{"compound": "hexagonal TbRe2", "space_group": "P6_3/mmc, hexagonal", "method": "DFT-r2SCAN", "interband ε2 (3 eV)": 19, "interband ε2 (5 eV)": 11}